Task: estimate the transition-state theory on HSE06-D3(BJ)//r²SCAN+rVV10 result for the etch step (*O)2SiF2 + HBr(g) → (*O)SiBrF2 + *OH (HBr breaking the Si-O back bond) on α-quartz SiO2(0001) surface with 9.7 geminal OH groups per nm² (A_cell = 1.44 nm²) (remark: r2SCAN+rVV10 missed its lab check on barriers).
Answer: base-10 logarithm of the reaction rate in s⁻¹ per unoccupied site, starting from the gaseous reactant at 1 Torr and 25 °C -21.5, base-10 logarithm of the reaction rate in s⁻¹ per unoccupied site, starting from the gaseous reactant at 1 Torr and 250 °C -11.6, base-10 logarithm of the reaction rate in s⁻¹ per unoccupied site, starting from the gaseous reactant at 1 Torr and 600 °C -6.2, log10 of the rate constant in s⁻¹ for reaction from the adsorbed state at 25 °C -19.6, log10 of the rate constant in s⁻¹ for reaction from the adsorbed state at 250 °C -6.2 and log10 of the rate constant in s⁻¹ for reaction from the adsorbed state at 600 °C 0.9

Q: What does transition-state theory on rev-vdW-DF2//r²SCAN+rVV10 give for the reaction Si3H8(g) + H* → Si2H5* + SiH4(g) (exchange with a surface group; the molecule's Si atom gives one of its own H atoms to the leaving group, and takes the surface's) at a surface Ge atom next to Ge on H-passivated Si(001)-(2×1) (in-plane supercell area 2.36 nm²) (remark: not checked against measurements)?
A: The log₁₀ of the rate of crossing the barrier from the gas, per free site, in s⁻¹, at p = 1 Torr and T = 400 °C is -8.7, the log₁₀ of the rate of crossing the barrier from the gas, per free site, in s⁻¹, at p = 1 Torr and T = 600 °C is -6.4, the log₁₀ of the rate of crossing the barrier from the gas, per free site, in s⁻¹, at p = 1 Torr and T = 800 °C is -4.9, the log₁₀ of the rate of crossing the barrier from the gas, per free site, in s⁻¹, at p = 1 Torr and T = 1000 °C is -3.9, the log10 of the rate constant in s⁻¹ from the adsorbed state at 400 °C is 0.3 and the log10 of the rate constant in s⁻¹ from the adsorbed state at 600 °C is 3.2.

Q: What does transition-state theory on RPBE//r²SCAN+rVV10 give for the reaction O-AlEt2* + H2O → O-AlEt(OH)* + C2H6 (co-reactant's ligand exchange; following O-H* + AlEt3 → O-AlEt2* + C2H6; the grafted Al is bonded to one O and one OH of the surface) on amorphous InGaZnO4 surface bearing 6.9 OH groups per nm² (in-plane supercell area 1.16 nm²) (remark: r2SCAN+rVV10 missed its lab check on barriers; one patch of a glass that a learned potential made; the reference surface relaxed to a lower form)?
A: The log₁₀ of the rate of crossing the barrier from the gas, per free site, in s⁻¹, at p = 1 Torr and T = 100 °C is -8.1, the log₁₀ of the rate of crossing the barrier from the gas, per free site, in s⁻¹, at p = 1 Torr and T = 200 °C is -6.2, the log₁₀ of the rate of crossing the barrier from the gas, per free site, in s⁻¹, at p = 1 Torr and T = 300 °C is -4.9 and the log₁₀ of the rate of crossing the barrier from the gas, per free site, in s⁻¹, at p = 1 Torr and T = 400 °C is -4.0.

Task: estimate the transition-state theory on ωB97M-V//r²SCAN+rVV10 result for the ligand transfer F* + TiCl4 → Cl* + TiFCl3, which hands Cl to a top Zr atom (originally bonded to 5 F and 3 O) on fluorinated (-111) surface of monoclinic ZrO2 with 18.0 F atoms per nm² (1.33 nm² slab cell) (remark: r2SCAN+rVV10 missed its lab check on barriers; a higher saddle may lie on the way; a lower path may exist; the products lie above the transition state; the starting site has a lower form; the surface is metastable, as it has a lower form).
Answer: log10 of the rate per vacant site in s⁻¹ for barrier crossing from the gas phase, 1 Torr and 150 °C 2.0, log10 of the rate per vacant site in s⁻¹ for barrier crossing from the gas phase, 1 Torr and 250 °C 1.7, log10 of the rate per vacant site in s⁻¹ for barrier crossing from the gas phase, 1 Torr and 350 °C 1.5, log10 of the rate constant (s⁻¹) from the adsorbed state at 150 °C 2.8, log10 of the rate constant (s⁻¹) from the adsorbed state at 250 °C 4.9 and log10 of the rate constant (s⁻¹) from the adsorbed state at 350 °C 6.2

Q: What does transition-state theory on r²SCAN+rVV10 give for the etch step *AlF + HCl(g) → *AlF-Cl + H (on 1 N) (HCl splitting its H-Cl bond) on AlN(10-10), with one F on each top Al and one H on each top N (0.93 nm² cell) (remark: not checked against measurements; a higher saddle may lie on the way)?
A: The base-10 logarithm of the reaction rate in s⁻¹ per unoccupied site, starting from the gaseous reactant at 1 Torr and 25 °C is -26.1, the base-10 logarithm of the reaction rate in s⁻¹ per unoccupied site, starting from the gaseous reactant at 1 Torr and 250 °C is -14.1, the base-10 logarithm of the reaction rate in s⁻¹ per unoccupied site, starting from the gaseous reactant at 1 Torr and 600 °C is -7.6, the log10 of the rate constant in s⁻¹ for reaction from the adsorbed state at 25 °C is -23.8, the log10 of the rate constant in s⁻¹ for reaction from the adsorbed state at 250 °C is -8.9 and the log10 of the rate constant in s⁻¹ for reaction from the adsorbed state at 600 °C is -0.9.

Task: estimate the transition-state theory on HSE06-D3(BJ)//r²SCAN+rVV10 with a CCSD(T) cluster correction result for the etch step (*Si)(*SiH)SiCl2 + HCl(g) → (*SiH)SiCl3 + *SiH (HCl breaking the Si-Si back bond; once the site has reacted with 1 HCl) on H-Si(110) surface with each top Si atom singly terminated (A_cell = 1.25 nm²) (remark: r2SCAN+rVV10 missed its lab check on barriers).
Answer: base-10 logarithm of the reaction rate in s⁻¹ per unoccupied site, starting from the gaseous reactant at 1 Torr and 25 °C -27.7, base-10 logarithm of the reaction rate in s⁻¹ per unoccupied site, starting from the gaseous reactant at 1 Torr and 250 °C -14.6, base-10 logarithm of the reaction rate in s⁻¹ per unoccupied site, starting from the gaseous reactant at 1 Torr and 600 °C -7.5, log10 of the rate constant in s⁻¹ for reaction from the adsorbed state at 25 °C -22.0 and log10 of the rate constant in s⁻¹ for reaction from the adsorbed state at 250 °C -7.5

Q: What does transition-state theory on ωB97M-V//r²SCAN+rVV10 give for the ligand transfer F* + SiCl4 → Cl* + SiFCl3, which hands Cl to the added Al atom (originally bonded to 5 F; already with 1 Cl in place of as many F) on α-AlF3(01-12) with an added AlF3 monomer (1.92 nm² slab cell) (remark: r2SCAN+rVV10 missed its lab check on barriers; a lower path may exist; the barrier may be largely the molecule's release from another site)?
A: The log10 of the rate per vacant site in s⁻¹ for barrier crossing from the gas phase, 1 Torr and 150 °C is -5.4, the log10 of the rate per vacant site in s⁻¹ for barrier crossing from the gas phase, 1 Torr and 250 °C is -4.0, the log10 of the rate per vacant site in s⁻¹ for barrier crossing from the gas phase, 1 Torr and 350 °C is -3.1, the log10 of the rate constant (s⁻¹) from the adsorbed state at 150 °C is -0.9, the log10 of the rate constant (s⁻¹) from the adsorbed state at 250 °C is 1.7 and the log10 of the rate constant (s⁻¹) from the adsorbed state at 350 °C is 3.5.

Q: What does transition-state theory on rev-vdW-DF2//r²SCAN+rVV10 give for the reaction O-H* + ZnMe2 → O-ZnMe* + CH4 (first ligand exchange) on hydroxylated bixbyite In2O3(111), with 3.4 bridging OH per nm² (1.78 nm² cell) (remark: r2SCAN+rVV10 missed its lab check on barriers)?
A: The log₁₀ of the rate of crossing the barrier from the gas, per free site, in s⁻¹, at p = 1 Torr and T = 100 °C is 2.4, the log₁₀ of the rate of crossing the barrier from the gas, per free site, in s⁻¹, at p = 1 Torr and T = 200 °C is 2.3, the log₁₀ of the rate of crossing the barrier from the gas, per free site, in s⁻¹, at p = 1 Torr and T = 300 °C is 2.2, the log₁₀ of the rate of crossing the barrier from the gas, per free site, in s⁻¹, at p = 1 Torr and T = 400 °C is 2.2, the log10[k(100 °C)/s⁻¹], starting from an intermediate is 4.0 and the log10[k(200 °C)/s⁻¹], starting from an intermediate is 6.0.

Q: What does transition-state theory on HSE06-D3(BJ)//r²SCAN+rVV10 give for the reaction Si2H6(g) → Si2H5* + H* (dissociative adsorption) at the two atoms of one dimer (bare Si and bare Si) on clean Si(001)-(2×1) surface with a nearby As atom in the nearest equivalent top site without a bond to the reaction site (in-plane supercell area 2.36 nm²) (remark: r2SCAN+rVV10 missed its lab check on barriers)?
A: The log₁₀ of the rate of crossing the barrier from the gas, per free site, in s⁻¹, at p = 1 Torr and T = 600 °C is 4.2, the log₁₀ of the rate of crossing the barrier from the gas, per free site, in s⁻¹, at p = 1 Torr and T = 800 °C is 3.7, the log₁₀ of the rate of crossing the barrier from the gas, per free site, in s⁻¹, at p = 1 Torr and T = 1000 °C is 3.4, the log10 of the rate constant in s⁻¹ from the adsorbed state at 400 °C is 10.2, the log10 of the rate constant in s⁻¹ from the adsorbed state at 600 °C is 10.5 and the log10 of the rate constant in s⁻¹ from the adsorbed state at 800 °C is 10.7.

Task: estimate the transition-state theory on r²SCAN+rVV10 result for the reaction O-InMe2* + H2O → O-InMe(OH)* + CH4 (co-reactant's ligand exchange; following O-H* + InMe3 → O-InMe2* + CH4; the grafted In is bonded to one O and one OH of the surface) on hydroxylated wurtzite ZnO(0001), with 5.6 bridging OH per nm² (1.08 nm² cell) (remark: this method missed its lab check on barriers; the polar slab has an unscreened field).
Answer: log₁₀ of the rate of crossing the barrier from the gas, per free site, in s⁻¹, at p = 1 Torr and T = 300 °C 2.5, log₁₀ of the rate of crossing the barrier from the gas, per free site, in s⁻¹, at p = 1 Torr and T = 400 °C 2.3, log10 of the rate constant in s⁻¹ from the adsorbed state at 100 °C -0.8, log10 of the rate constant in s⁻¹ from the adsorbed state at 200 °C 2.0, log10 of the rate constant in s⁻¹ from the adsorbed state at 300 °C 3.8 and log10 of the rate constant in s⁻¹ from the adsorbed state at 400 °C 5.0

Q: What does transition-state theory on HSE06-D3(BJ)//r²SCAN+rVV10 give for the etch step CCl4(g) → CCl3 (near the surface, with no covalent bond to it) + Cl (on 1 Hf), where the CCl3 is held as a cation (CCl4 breaking its C-Cl bond) on bare a-HfO2 (1.19 nm² slab cell) (remark: not checked against measurements; one patch of a glass that a learned potential made)?
A: The log10 of the rate per vacant site in s⁻¹ for barrier crossing from the gas phase, 1 Torr and 250 °C is 3.4, the log10 of the rate per vacant site in s⁻¹ for barrier crossing from the gas phase, 1 Torr and 600 °C is 2.9, the log10 of the rate constant (s⁻¹) from the adsorbed state at 25 °C is 0.6, the log10 of the rate constant (s⁻¹) from the adsorbed state at 250 °C is 5.9 and the log10 of the rate constant (s⁻¹) from the adsorbed state at 600 °C is 8.7.

Task: estimate the transition-state theory on ωB97M-V//r²SCAN+rVV10 with a CCSD(T) cluster correction result for the reaction SiH2Cl2(g) + H* → SiH2Cl* + HCl(g) (exchange with a surface group; the two bonds swap partners) at a surface Si atom on H-covered 4H-SiC(0001) (0.98 nm² cell) (remark: not checked against measurements).
Answer: log₁₀ of the rate of crossing the barrier from the gas, per free site, in s⁻¹, at p = 1 Torr and T = 1100 °C -9.2, log₁₀ of the rate of crossing the barrier from the gas, per free site, in s⁻¹, at p = 1 Torr and T = 1350 °C -7.4 and log₁₀ of the rate of crossing the barrier from the gas, per free site, in s⁻¹, at p = 1 Torr and T = 1600 °C -6.0

Task: estimate the transition-state theory on rev-vdW-DF2//r²SCAN+rVV10 result for the reaction AsH3(g) + Cl* → AsH2* + HCl(g) (exchange with a surface group; the molecule's H atom bonds to the surface group's Cl atom, and the rest of the molecule stays on the surface) at a surface In atom on otherwise bare InP(001)-(2×4) with surface heterodimers (adjacent P-H group, surface supercell of 2.77 nm²) (remark: not checked against measurements; the barrier may be largely the molecule's release from another site; the products lie above the transition state).
Answer: log₁₀ of the rate of crossing the barrier from the gas, per free site, in s⁻¹, at p = 1 Torr and T = 400 °C -1.1, log₁₀ of the rate of crossing the barrier from the gas, per free site, in s⁻¹, at p = 1 Torr and T = 550 °C -0.5, log₁₀ of the rate of crossing the barrier from the gas, per free site, in s⁻¹, at p = 1 Torr and T = 700 °C 0.0, log10 of the rate constant in s⁻¹ from the adsorbed state at 400 °C 6.0, log10 of the rate constant in s⁻¹ from the adsorbed state at 550 °C 7.0 and log10 of the rate constant in s⁻¹ from the adsorbed state at 700 °C 7.6

Task: estimate the transition-state theory on rev-vdW-DF2//r²SCAN+rVV10 result for the reaction N-SiCl3* + H → N-SiCl2* + HCl (ligand's removal by a hydrogen atom; following N-H* + SiCl4 → N-SiCl3* + HCl; the grafted Si is bonded to one NH of the surface) on beta-Si3N4 (0001) surface, 6.0 NH2/nm² + 6.0 NH/nm² (in-plane supercell area 1.50 nm²) (remark: not checked against measurements; a lower path may exist).
Answer: log₁₀ of the rate of crossing the barrier from the gas, per free site, in s⁻¹, at p = 1 Torr and T = 100 °C 1.0, log₁₀ of the rate of crossing the barrier from the gas, per free site, in s⁻¹, at p = 1 Torr and T = 200 °C 1.9, log₁₀ of the rate of crossing the barrier from the gas, per free site, in s⁻¹, at p = 1 Torr and T = 300 °C 2.6 and log₁₀ of the rate of crossing the barrier from the gas, per free site, in s⁻¹, at p = 1 Torr and T = 400 °C 3.0

Task: estimate the transition-state theory on r²SCAN+rVV10 result for the etch step (*Ge)2(*GeCl)GeCl + H2O(g) → (*Ge)2GeCl(OH) + *GeHCl (H2O breaking the Ge-Ge dimer bond) on (2×1) Ge(100) with one chlorine atom chemisorbed on each atom of the surface dimers (A_cell = 1.28 nm²) (remark: this method missed its lab check on barriers).
Answer: base-10 logarithm of the reaction rate in s⁻¹ per unoccupied site, starting from the gaseous reactant at 1 Torr and 25 °C -11.4, base-10 logarithm of the reaction rate in s⁻¹ per unoccupied site, starting from the gaseous reactant at 1 Torr and 250 °C -5.8, base-10 logarithm of the reaction rate in s⁻¹ per unoccupied site, starting from the gaseous reactant at 1 Torr and 600 °C -2.6, log10 of the rate constant in s⁻¹ for reaction from the adsorbed state at 25 °C -7.4, log10 of the rate constant in s⁻¹ for reaction from the adsorbed state at 250 °C 0.8 and log10 of the rate constant in s⁻¹ for reaction from the adsorbed state at 600 °C 5.1

Task: estimate the transition-state theory on rev-vdW-DF2//r²SCAN+rVV10 result for the reaction NH3(g) → NH2* + H* (dissociative adsorption; NH2 goes to the Ga rest atom and H to the Ga adatom) at an adatom and the nearest rest atom (bare Ga and bare Ga) on clean GaN(0001)-2×2 with Ga adatoms (1.05 nm² cell) (remark: r2SCAN+rVV10 missed its lab check on barriers).
Answer: log₁₀ of the rate of crossing the barrier from the gas, per free site, in s⁻¹, at p = 1 Torr and T = 700 °C 4.8, log₁₀ of the rate of crossing the barrier from the gas, per free site, in s⁻¹, at p = 1 Torr and T = 900 °C 4.4, log₁₀ of the rate of crossing the barrier from the gas, per free site, in s⁻¹, at p = 1 Torr and T = 1100 °C 4.2, log10 of the rate constant in s⁻¹ from the adsorbed state at 700 °C 7.5, log10 of the rate constant in s⁻¹ from the adsorbed state at 900 °C 8.4 and log10 of the rate constant in s⁻¹ from the adsorbed state at 1100 °C 9.1